Q: What does r2SCAN+rVV10 give for ZrO₂ (polar orthorhombic Pca2₁) doped with Cd on 6.25% of the cation sublattice and charge-balanced by vacancies on 3.12% of O sites (fully relaxed, one Zr₃₀Cd₂O₆₂ SQS, uniform shift-across (SA) switching path through Pbcm, O passing through the cation planes) (remark: not checked against measurements)?
A: The polarization switching barrier is 126.9 meV per formula unit, the energy of the switched state referenced to the as-built state, dopants staying on the same sites is 0.2 meV per formula unit and the half of the polarisation reversal 2P_s along the c-axis is 62.4 μC cm⁻².

Q: What does transition-state theory on ωB97M-V//r2SCAN+rVV10 give for MoO2Cl2 adsorbed on a full inhibitor layer of 1,2,4-triazole (bound by triazole + NH2* → C2H2N3* + NH3; 3.4 per nm²), less one molecule per cell, on amorphous Si3N4 with 4.3 NH2 and 4.3 NH per nm² (1.16 nm² cell, gas at 10 Pa) (remark: not checked against measurements; one patch of a glass that a learned potential made; the slab has a lower form; with estimated vibrations)?
A: The log10 of the equilibrium fractional coverage of the molecular (non-dissociated) precursor state at 400 °C, ignoring its reactions is -2.1.

Task: estimate the r2SCAN-D4/SMD//B3LYP-D4 result for Si-Si cleavage by HF₂⁻(aq) in SiGe modeled as the SiH₂(OH)-Si(GeH₃)₃ cluster (extra explicit waters: 3, etchant: 1 M, mechanism: associative) (remark: this method missed its lab check; the change with temperature is unreliable).
Answer: log10(k_Eyring/s⁻¹) per bond at 80 °C with 1 mol/L etchant 3.1

Q: What does HSE06 on r2SCAN+rVV10 geometries give for HfO₂ (polar orthorhombic Pca2₁) doped with Ba on 3.12% of the cation sublattice and charge-balanced by vacancies on 1.56% of O sites ((001) film, biaxial strain ε = -3%, one quasi-random cation arrangement in a Hf₃₁BaO₆₃ cell) (remark: not checked against measurements)?
A: The computed band gap E_g (counting any defect levels) is 5.7 eV.

Q: What does transition-state theory on rev-vdW-DF2//r2SCAN+rVV10 give for the reaction O-H* + Ru(PhEt)(Et-chd) → O-Ru(PhEt)(Et-chd·H)* (Ru(PhEt)(Et-chd) = (1-ethyl-1,4-cyclohexadiene)(ethylbenzene)ruthenium) at a full inhibitor layer of bis(dimethylamino)dimethylsilane (bound by SiMe2(NMe2)2 + H* → SiC4H12N* + C2H7N; 2.1 per nm²), less one molecule per cell, on amorphous SiO₂ film surface with an areal OH density of 4.1/nm² (1.45 nm² supercell, gas pressure 10 Pa) (remark: not checked against measurements; a spectator ligand has slipped on or left its metal; one patch of a glass that a learned potential made; the reference layer relaxed to a lower form; the slab has a lower form; with estimated vibrations)?
A: The Arrhenius activation energy at 250 °C, relative to the adsorbed state is 1.95 eV, the log10 k_fwd (k_fwd in s⁻¹, adsorbed reactant) at 250 °C is -5.7, the log10 of the back-reaction rate constant in s⁻¹ at 250 °C is 6.4 and the log10 of forward reaction events per site per second at 250 °C, disregarding the reverse reaction is -12.5.

Q: What does rev-vdW-DF2 give for c-[C(C(CH₃)₂)CH(O)CHC(CH₂)CHCH] adsorbed on Ru(0001)?
A: The minimum bond length from adsorbed-species carbon to surface ruthenium is 2.15 angstrom, the minimum bond length from adsorbed-species hydrogen to surface ruthenium is 1.97 angstrom, the minimum bond length from adsorbed-species oxygen to surface ruthenium is 1.97 angstrom, the longest C-C bond length in the adsorbate is 1.53 angstrom and the d(C–O) in the adsorbate is 1.42 angstrom.

Task: estimate the PBEsol + harmonic transition-state theory on rescaled r2SCAN geometries and vibrations result for C interstitial migration in W (tungsten) in Im3̄m, No. 229 (p(CH₄) = p(H₂) = 1 bar, assuming a dilute solution and no compound formation) (remark: the same calculation in r2SCAN missed its lab check on diffusivities).
Answer: base-10 logarithm of the permeability in atoms per meter per second at 100 °C -32.0, base-10 logarithm of the permeability in atoms per meter per second at 400 °C -5.4 and base-10 logarithm of the permeability in atoms per meter per second at 800 °C 7.2

Task: estimate the r²SCAN result for Ta₃₉Al₁₄N₄₇, amorphous phase (spin-restricted, neighbours counted up to 0.45 Å beyond the summed covalent radii) (remark: a learned potential made the glass).
Answer: mean number of N neighbours of Ta 4.42 and average number of Ta neighbors around Ta 8.30

Q: What does r2SCAN ΔSCF on r2SCAN+rVV10 geometries give for a Cl atom (bonded to Si of the surface) of reacted HfCl4 (split into Cl3FHf (with F from the slab, on F) and Cl (on Si)) on Si(111), with one F on each top Si atom (coverage 0.87 per nm²) (remark: not checked against measurements; an idealized termination; other products may be lower)?
A: The Cl 2p3/2 binding energy minus that of Cl bonded to Hf in gaseous HfCl₄ is -0.77 eV, the initial-state Cl 2p3/2 chemical shift referenced to Hf-bonded Cl in the free HfCl₄ molecule is 1.06 eV and the screening contribution to the Cl 2p3/2 binding energy shift with respect to Cl bound to Hf in gaseous HfCl₄ is -1.83 eV.

Task: estimate the HSE06 on r2SCAN geometries result for an In atom (neighbours O at 2.07, 2.16, 2.18, 2.23 and 2.27 Å; nearest metal In at 3.19 Å; 2.17 Å from the defect) at an O vacancy (charge +1; the missing O was bonded to 4 In; nearest metals In at 2.2 Å, In at 2.2 Å, In at 2.3 Å, In at 2.7 Å and In at 3.8 Å) in amorphous 4:1:1 indium-gallium-zinc oxide (remark: a learned potential made the glass; it may ionize in a larger cell; this form is never the stable one in HSE06).
Answer: s-orbital spin population in the atom's PAW sphere 0.030 electrons, p-orbital spin population in the atom's PAW sphere 0.016 electrons and d spin density integrated over the atom's PAW sphere 0.004 electrons

Task: estimate the LAK + defect scattering theory result for N at an interstitial site in Al₃Hf in I4/mmm, No. 139 (D0_22 structure) (remark: not checked against measurements).
Answer: direction-averaged residual resistivity per atomic percent in the dilute limit 10.4 μΩ cm per at.%

Q: What does r2SCAN ΔSCF on r2SCAN+rVV10 geometries give for a surface O atom (bonded to H and 2 Al; accepting an H bond from O; level with the surface's top heavy atom; one of 21 alike) of hydroxylated α-Al₂O₃(0001) surface with 15.3 bridging OH groups per nm²?
A: The O 1s core-electron binding energy (CEBE) relative to vacuum after calibration to a single measured line is 535.89 eV, the XPS chemical shift of O 1s from the substrate component is 1.65 eV, the initial-state O 1s chemical shift referenced to the substrate signal is 0.68 eV and the final-state (screening) contribution to the O 1s binding energy shift from the substrate line is 0.97 eV.

Q: What does optB88-vdW//rev-vdW-DF2 give for Al(CH₃)₂ClI* + TaI₄* -> Ta(CH₃)I₄* + Al(CH₃)ClI* on Al-terminated Al₃Ta (110) (remark: this method puts whole depositions too far uphill)?
A: The reaction energy with each species adsorbed separately is 0.69 eV.

Task: estimate the LAK on r2SCAN geometries result for a Zn atom (bonded to 4 O; 3.85 Å from the defect) at an O vacancy (charge +2; the missing O was bonded to 1 In and 3 Zn; nearest metals Zn at 2.0 Å, Zn at 2.3 Å, In at 2.6 Å, Zn at 2.7 Å and Zn at 3.3 Å) in amorphous In-Zn oxide (In:Zn = 1:3) (remark: such values missed their lab check; a learned potential made the glass; the sign means little, as η is near 1).
Answer: ⁶⁷Zn quadrupole coupling constant (C_Q) 15.6 MHz

Q: What does a collision-limit estimate on PBE0-D3(BJ) give for the gas-phase reaction Co(guan)2 → Co(guan) + guan (guan: N,N'-diisopropyl-2-dimethylamidoguanidinato) (remark: not checked against measurements; a ground state's spin is unsure)?
A: The log10 k_∞ (s⁻¹), upper bound, 200 °C is -23.5, the log10 k_∞ (s⁻¹), upper bound, 300 °C is -15.6 and the log10 k_∞ (s⁻¹), upper bound, 400 °C is -10.0.

Q: What does r2SCAN+rVV10 on r2SCAN geometries give for an extra In atom in amorphous Al2O3 (charge 0, mean over cells' lowest sites) (remark: not checked against measurements; a learned potential made the glass)?
A: The solution energy with bulk indium as the reference state is 2.54 eV and the solution energy relative to an isolated In atom is -0.10 eV.